Computed values

When Fe3Ir (R-3m) is calculated with r²SCAN + SOC, the orbital moments (spins along c, Fe) is 0.084 μB, the orbital moments (spins along c, Ir) is 0.118 μB, the orbital moments (spins along a, Fe) is 0.077 μB and the orbital moments (spins along a, Ir) is 0.095 μB.
When MnCoRh₂ (P4/mmm, #123) is calculated with r²SCAN + SOC, the orbital moments (spins along c, Mn) is 0.019 μB, the orbital moments (spins along c, Rh) is 0.064 μB, the orbital moments (spins along a, Mn) is 0.018 μB and the orbital moments (spins along a, Rh) is 0.058 μB.
We ran r²SCAN + SOC on La₃Si₃Cl₂ (C2/m, #12) (remark: The undoped crystal's own electrons and holes change the coefficient by 10 μV/K or more up to 10²¹ per cm³ at 300 K, up to 10²¹ at 600 K and up to 10²¹ at 900 K, and the second set's often at heavier doping and lower temperature too. Those values, of which some even have their sign reversed, hang on the overlap, and on giving electrons and holes the same relaxation time. r2SCAN can close a real gap. HSE06 gives these bands no gap) and found that its undoped Seebeck coefficient with scattering by density of states (300 K) is -22 μV/K.
When MnPtAuZn (I-4m2, #119) is calculated with DFT (r2SCAN), the field gradient Vzz (Pt) is -5.89 ×10²¹ V/m², the field gradient's asymmetry (Pt) is 0.33, the field gradient Vzz (Au) is -14.5 ×10²¹ V/m², the field gradient's asymmetry (Au) is 0.15, the quadrupole coupling size (Au) is 192 MHz and the highest NQR line (Au) is 96.4 MHz.
When Ba₅NbN₄F₂ (Amm2, #38) is calculated with DFT (r2SCAN), the volume is 21.8 Å³ per atom.
When F on Se's site in Cu2HgSiSe3S (Cm) (site 2a at 0.64 0 0.21) is calculated with DD-RSH-CAM, the transition level above valence band (+1/-1) is 1.23 eV and the transition level below conduction band (+1/-1) is 0.21 eV.
We ran DFT (r2SCAN) on recoil-free γ-ray resonance absorption by osmium-189 in BiScOsO₆ (P-31c, #163) and found that its quadrupole coupling (Os) is -0.17 mm/s, its field gradient Vzz (Os) is -0.25 ×10²¹ V/m² and its field gradient's asymmetry (Os) is 0.00.
When HfZrCo₂ (P4/mmm, #123) is calculated with r²SCAN + SOC, the orbital moments (spins along c, Hf) is -0.020 μB, the orbital moments (spins along a, Hf) is -0.013 μB, the orbital moments (spins along a, Zr) is -0.014 μB and the orbital moments (spins along a, Co) is 0.060 μB.
When CaBiF6 (R-3) is calculated with DFT (r2SCAN), the volume is 17.7 Å³ per atom.
When a-Fe₆₇Y₁₆P₁₇ is calculated with DFT (r2SCAN) (remark: a learned potential made the glass; the density missed its lab check), the mean coordination by solid-angle shells is 11.640 and the mean bond length by solid-angle shells is 2.726 Å.
When La₂Ir₂Ge (C2/c, #15) is calculated with DFT (r2SCAN), the quadrupole coupling size (Ir) is 762 MHz, the highest NQR line (Ir) is 413 MHz and the field gradient's asymmetry (Ge) is 0.19.
When a native zinc interstitial (Znᵢ) in MgZn₇O₈ (P3m1, #156) (in the growth that favours it most) is calculated with r²SCAN with HSE06 band edges (remark: further charges may be stable), the formation energy with Fermi level in mid gap is 0.74 eV.
When a native oxygen interstitial (Oᵢ) in Bi₂GeO₅ (Cmc2₁, #36) (in the growth that favours it most) is calculated with r²SCAN with HSE06 band edges (remark: further charges may be stable), the formation energy with Fermi level in mid gap is 1.56 eV.
When TlAgMnI₄ (I-4, #82) is calculated with r²SCAN + SOC, the orbital moments (spins along c, Mn) is 0.039 μB and the orbital moments (spins along a, Mn) is 0.017 μB.
When recoil-free γ-ray resonance absorption by gold-197 in CuAu₄Si (P4/mmm, #123) is calculated with DFT (r2SCAN), the quadrupole splitting (Au) is 0.28 mm/s, the field gradient Vzz (Au) is 2.58 ×10²¹ V/m² and the field gradient's asymmetry (Au) is 0.38.
We ran HSE06 + SOC on holes in ScRhSi₂ (Pnma, #62) and found that its Seebeck coefficient at 600 K (doping 1e+18 per cm³) is 4 μV/K, its Seebeck coefficient at 600 K (doping 1e+19 per cm³) is 4 μV/K, its Seebeck coefficient at 600 K (doping 1e+20 per cm³) is 4 μV/K and its Seebeck coefficient at 600 K (doping 1e+21 per cm³) is 6 μV/K.
When C₁₂H₆N₄O₂Zn (Pc, #7) is calculated with r²SCAN+rVV10 and r²SCAN, the hole polaron mass is 3.2 m_e.
We ran DFT (r2SCAN) on recoil-free γ-ray resonance absorption by iridium-193 in Zr₂IrSi₂ (P4/mbm, #127) and found that its quadrupole splitting (Ir) is -1.40 mm/s, its field gradient Vzz (Ir) is -9.06 ×10²¹ V/m² and its field gradient's asymmetry (Ir) is 0.00.
We ran DFT (r2SCAN) on recoil-free γ-ray resonance absorption by iridium-193 in Zr₃Fe₈Ir (R3m, #160) and found that its quadrupole splitting (Ir) is -0.12 mm/s, its field gradient Vzz (Ir) is -0.77 ×10²¹ V/m² and its field gradient's asymmetry (Ir) is 0.00.
When recoil-free γ-ray resonance absorption by gold-197 in Cu₆AuZn₂ (C2/m, #12) is calculated with DFT (r2SCAN), the quadrupole splitting (Au) is -0.96 mm/s, the field gradient Vzz (Au) is -8.38 ×10²¹ V/m² and the field gradient's asymmetry (Au) is 0.71.
We ran r²SCAN + SOC on Y₂Mg₃Fe₂ (Cmmm, #65) and found that its orbital moments (spins along c, Y) is -0.007 μB, its orbital moments (spins along c, Fe) is 0.052 μB, its orbital moments (spins along a, Y) is -0.010 μB and its orbital moments (spins along a, Fe) is 0.054 μB.
When recoil-free γ-ray resonance absorption by iridium-193 in Mg₈Ir₂Ga (C2/m, #12) is calculated with DFT (r2SCAN), the quadrupole splitting (Ir) is -1.10 mm/s, the field gradient Vzz (Ir) is -7.12 ×10²¹ V/m² and the field gradient's asymmetry (Ir) is 0.08.
When an oxygen vacancy (VO) in Ba₄O₃ (P-43m, #215) is calculated with DD-RSH-CAM, the transition level above valence band (0/-1) is 0.29 eV and the transition level below conduction band (0/-1) is 0.14 eV.
We ran r²SCAN + SOC on TiFeCoZn (P-4m2) and found that its magnetic anisotropy constant is -0.28 MJ/m³ and its magnetic anisotropy energy is -0.045 meV per magnetic atom.
We ran r²SCAN+rVV10 on C2/c Y₂MoO₆ (100) on a F-43m AlP (100) substrate and found that its work of separation is 1.29 J/m².
We ran r²SCAN + SOC on Ba₂LaOsO₆ (Fm-3m, #225) and found that its orbital moments (spins along c, Os) is -0.079 μB, its orbital moments (spins along c, O) is 0.008 μB, its orbital moments (spins along [110], Os) is -0.079 μB and its orbital moments (spins along [110], O) is 0.008 μB.
We ran DFT (r2SCAN) on TlSrVO₄ (P2₁2₁2₁, #19) and found that its rms displacement along one axis at 298 K (Tl) is 0.120 Å, its rms displacement along one axis at 298 K (Sr) is 0.095 Å, its rms displacement along one axis at 298 K (V) is 0.080 Å and its rms displacement along one axis at 298 K (O) is 0.115 Å.
When calcium-site manganese (MnCa) in SrCa₃Te₄ (Cmmm, #65) (site 2b at 0.5 0 0, in the growth that favours it most) is calculated with r²SCAN+rVV10 with HSE06 band edges, the formation energy with Fermi level in mid gap is 0.42 eV.
When recoil-free γ-ray resonance absorption by gold-197 in Ca₂AuZn₇ (P-4m2, #115) is calculated with DFT (r2SCAN), the quadrupole splitting (Au) is -0.62 mm/s, the field gradient Vzz (Au) is -5.85 ×10²¹ V/m² and the field gradient's asymmetry (Au) is 0.00.
We ran r²SCAN+rVV10 and r²SCAN on CuCd₂GaTe₄ (I-42m, #121) and found that its hole polaron mass is 0.64 m_e.
When P6₃/mmc InGaO₃ (11-20) on a Pm-3m RbGeI₃ (100) substrate is calculated with r²SCAN+rVV10, the work of separation is 1.13 J/m², the shortest distance across is 2.00 Å and the interface dipole is -2.44 eV.
We ran r²SCAN+rVV10 on Fr2N2Br (C2/m) and found that its energy above hull is 14 meV/atom.